First-principles data

According to DFT-r2SCAN, Ca7Pt2Au2 (Imm2, No. 44) (remark: metallic, and in good metals electrons carry most of the heat) has a bulk over shear modulus of 2.66, a longitudinal sound speed of 3.36 km/s, a transverse sound speed of 1.68 km/s, a mean sound speed of 1.89 km/s, a Debye temperature of 187 K and a minimum lattice thermal conductivity of 0.41 W/(m K).
According to DFT-r2SCAN, Cs2W3O9(TeO3) (P63, No. 173) has a bulk over shear modulus of 1.92, a longitudinal sound speed of 3.86 km/s, a transverse sound speed of 2.14 km/s, a mean sound speed of 2.39 km/s, a Debye temperature of 281 K and a minimum lattice thermal conductivity of 0.71 W/(m K).
According to r²SCAN+rVV10, Rb2PtSe2 (Immm, No. 71) has a bulk over shear modulus of 1.99, a longitudinal sound speed of 3.10 km/s, a transverse sound speed of 1.70 km/s, a mean sound speed of 1.89 km/s, a Debye temperature of 184 K and a minimum lattice thermal conductivity of 0.39 W/(m K).
According to DFT-r2SCAN, Y3Ni8In (R3m, No. 160) (remark: metallic, and in good metals electrons carry most of the heat) has a bulk over shear modulus of 2.61, a longitudinal sound speed of 5.03 km/s, a transverse sound speed of 2.53 km/s, a mean sound speed of 2.84 km/s, a Debye temperature of 345 K and a minimum lattice thermal conductivity of 0.94 W/(m K).
At the DFT-r2SCAN level, Mg2Pd3In2 (R-3m) (remark: metallic, and in good metals electrons carry most of the heat) shows a bulk over shear modulus of 2.38, a longitudinal sound speed of 4.42 km/s, a transverse sound speed of 2.29 km/s, a mean sound speed of 2.57 km/s, a Debye temperature of 289 K and a minimum lattice thermal conductivity of 0.72 W/(m K).
According to DFT-r2SCAN, La4Al5Br2 (Cmmm, No. 65) (remark: metallic, and in good metals electrons carry most of the heat) has a bulk over shear modulus of 1.42, a longitudinal sound speed of 4.59 km/s, a transverse sound speed of 2.77 km/s, a mean sound speed of 3.06 km/s, a Debye temperature of 300 K and a minimum lattice thermal conductivity of 0.61 W/(m K).
According to DFT-r2SCAN, TaRuAu (I4mm, No. 107) has a bulk over shear modulus of 2.84, a longitudinal sound speed of 4.51 km/s, a transverse sound speed of 2.21 km/s, a mean sound speed of 2.48 km/s, a Debye temperature of 291 K and a minimum lattice thermal conductivity of 0.77 W/(m K).
According to DFT-r2SCAN, Y3Ni2Rh2Si4 (Immm, No. 71) (remark: metallic, and in good metals electrons carry most of the heat) has a bulk over shear modulus of 1.98, a longitudinal sound speed of 6.13 km/s, a transverse sound speed of 3.37 km/s, a mean sound speed of 3.76 km/s, a Debye temperature of 433 K and a minimum lattice thermal conductivity of 1.1 W/(m K).
According to r²SCAN+rVV10, KSrAs (Pnma) has a bulk over shear modulus of 1.96, a longitudinal sound speed of 3.63 km/s, a transverse sound speed of 2.00 km/s, a mean sound speed of 2.23 km/s, a Debye temperature of 206 K and a minimum lattice thermal conductivity of 0.41 W/(m K).
At the r²SCAN+rVV10 level, Ba4Pd (P2/m, No. 10) (remark: metallic, and in good metals electrons carry most of the heat) shows a bulk over shear modulus of 1.88, a longitudinal sound speed of 2.09 km/s, a transverse sound speed of 1.17 km/s, a mean sound speed of 1.30 km/s, a Debye temperature of 103 K and a minimum lattice thermal conductivity of 0.18 W/(m K).
At the r²SCAN+rVV10 level, Y8SnSb3Te4 (R-3m, No. 166) (remark: metallic, and in good metals electrons carry most of the heat) shows a bulk over shear modulus of 1.65, a longitudinal sound speed of 4.40 km/s, a transverse sound speed of 2.55 km/s, a mean sound speed of 2.83 km/s, a Debye temperature of 273 K and a minimum lattice thermal conductivity of 0.55 W/(m K).
According to DFT-r2SCAN, V5B2P (I4/mcm) (remark: metallic, and in good metals electrons carry most of the heat) has a bulk over shear modulus of 1.24, a longitudinal sound speed of 9.43 km/s, a transverse sound speed of 5.88 km/s, a mean sound speed of 6.48 km/s, a Debye temperature of 874 K and a minimum lattice thermal conductivity of 2.4 W/(m K).
At the DFT-r2SCAN level, LaAgGa (C2/m) (remark: metallic, and in good metals electrons carry most of the heat) shows a bulk over shear modulus of 2.03, a longitudinal sound speed of 3.75 km/s, a transverse sound speed of 2.04 km/s, a mean sound speed of 2.28 km/s, a Debye temperature of 235 K and a minimum lattice thermal conductivity of 0.53 W/(m K).
At the DFT-r2SCAN level, TiVMoZn (P4mm) (remark: metallic, and in good metals electrons carry most of the heat) shows a bulk over shear modulus of 3.08, a longitudinal sound speed of 5.46 km/s, a transverse sound speed of 2.60 km/s, a mean sound speed of 2.92 km/s, a Debye temperature of 354 K and a minimum lattice thermal conductivity of 0.98 W/(m K).
According to DFT-r2SCAN, SrCa (Pmmn) (remark: metallic, and in good metals electrons carry most of the heat) has a bulk over shear modulus of 2.00, a longitudinal sound speed of 3.35 km/s, a transverse sound speed of 1.83 km/s, a mean sound speed of 2.04 km/s, a Debye temperature of 166 K and a minimum lattice thermal conductivity of 0.29 W/(m K).
According to r²SCAN+rVV10, Li3(TeO3)(OH) (P21/m) has a bulk over shear modulus of 1.56, a longitudinal sound speed of 4.34 km/s, a transverse sound speed of 2.55 km/s, a mean sound speed of 2.82 km/s, a Debye temperature of 374 K and a minimum lattice thermal conductivity of 1.0 W/(m K).
According to DFT-r2SCAN, Y6SbAs2S3 (C2/m, No. 12) (remark: metallic, and in good metals electrons carry most of the heat) has a bulk over shear modulus of 1.53, a longitudinal sound speed of 5.45 km/s, a transverse sound speed of 3.22 km/s, a mean sound speed of 3.57 km/s, a Debye temperature of 370 K and a minimum lattice thermal conductivity of 0.80 W/(m K).
At the DFT-r2SCAN level, ErAuSn (P63mc, No. 186) (remark: metallic, and in good metals electrons carry most of the heat) shows a bulk over shear modulus of 1.87, a longitudinal sound speed of 3.61 km/s, a transverse sound speed of 2.02 km/s, a mean sound speed of 2.25 km/s, a Debye temperature of 235 K and a minimum lattice thermal conductivity of 0.53 W/(m K).
According to DFT-r2SCAN, La4SnGe (P21/m, No. 11) (remark: metallic, and in good metals electrons carry most of the heat) has a bulk over shear modulus of 2.13, a longitudinal sound speed of 3.37 km/s, a transverse sound speed of 1.81 km/s, a mean sound speed of 2.02 km/s, a Debye temperature of 190 K and a minimum lattice thermal conductivity of 0.39 W/(m K).
At the DFT-r2SCAN level, Ta6Rh5Pt (Immm, No. 71) (remark: metallic, and in good metals electrons carry most of the heat) shows a bulk over shear modulus of 2.75, a longitudinal sound speed of 4.92 km/s, a transverse sound speed of 2.44 km/s, a mean sound speed of 2.73 km/s, a Debye temperature of 325 K and a minimum lattice thermal conductivity of 0.87 W/(m K).
At the DFT-r2SCAN level, MnN (F-43m) shows a bulk over shear modulus of 4.08, a longitudinal sound speed of 6.31 km/s, a transverse sound speed of 2.71 km/s, a mean sound speed of 3.07 km/s, a Debye temperature of 411 K and a minimum lattice thermal conductivity of 1.3 W/(m K).
At the DFT-r2SCAN level, Y3AuS6 (P-1, No. 2) shows a bulk over shear modulus of 2.55, a longitudinal sound speed of 4.83 km/s, a transverse sound speed of 2.45 km/s, a mean sound speed of 2.74 km/s, a Debye temperature of 287 K and a minimum lattice thermal conductivity of 0.67 W/(m K).
According to DFT-r2SCAN, Ca3RhCu (Pmmn, No. 59) (remark: metallic, and in good metals electrons carry most of the heat) has a bulk over shear modulus of 2.36, a longitudinal sound speed of 3.83 km/s, a transverse sound speed of 1.99 km/s, a mean sound speed of 2.23 km/s, a Debye temperature of 227 K and a minimum lattice thermal conductivity of 0.51 W/(m K).
At the r²SCAN+rVV10 level, Ta2RuTe4 (P-1, No. 2) (remark: metallic, and in good metals electrons carry most of the heat) shows a bulk over shear modulus of 2.32, a longitudinal sound speed of 2.85 km/s, a transverse sound speed of 1.49 km/s, a mean sound speed of 1.67 km/s, a Debye temperature of 167 K and a minimum lattice thermal conductivity of 0.37 W/(m K).